cluster of 5 copper atoms on the (101) face of α-cristobalite SiO2 bearing 4.9 silicon-bound CH3 groups per square nanometer, most stable isomer not lying flat on the surface
functional: r2SCAN+rVV10
minimum Cu-Cu interatomic distance in the cluster: 2.29 Å
shortest adsorbate–O(surface) distance: 2.13 Å
cluster charge by Bader (QTAIM) partitioning: 0.04 e
net Hirshfeld spin moment of the cluster: 0.8 μ_B
adhesion energy from a single-point free-cluster reference at the supported geometry (positive if bound): 1.30 eV

a 5-atom Cu cluster on Si(100)-(2×1), with one NH2 and one H on each dimer, and every NH2 on the same side of the row, lowest heaped or upright form
functional: r2SCAN+rVV10
remark: may include a change of the surface itself; an atom lies within the surface
minimum Cu-Cu interatomic distance in the cluster: 2.29 Å
shortest adsorbate–H(surface) distance: 1.63 Å
cluster charge by Bader (QTAIM) partitioning: -0.01 e
net Hirshfeld spin moment of the cluster: 0.0 μ_B
adhesion energy from a single-point free-cluster reference at the supported geometry (positive if bound): 6.08 eV